Calculated properties

DFT (r2SCAN) run on Al2MgO4 spinel (Fd-3m), Gd_Mg finished: closest gadolinium–oxygen distance, charge state 0 = 2.06 angstrom, displacement of Gd from the lattice site in charge state 0 = 0.24 angstrom
hybrid DFT (HSE06) run on alpha-Ga2O3, Gd_Ga (remark: this charge state isn't settled) finished: closest gadolinium–oxygen distance, charge state +2 = 2.09 angstrom, displacement of Gd from the lattice site in charge state +2 = 0.56 angstrom
DFT (r2SCAN) run on orthorhombic Ta2Bi2SrO9 (Cmc21), Gd_Bi (remark: this charge state isn't settled) finished: closest gadolinium–oxygen distance, charge state +4 = 2.25 angstrom, displacement of Gd from the lattice site in charge state +4 = 0.96 angstrom, closest gadolinium–oxygen distance, charge state 0 = 2.24 angstrom, displacement of Gd from the lattice site in charge state 0 = 0.03 angstrom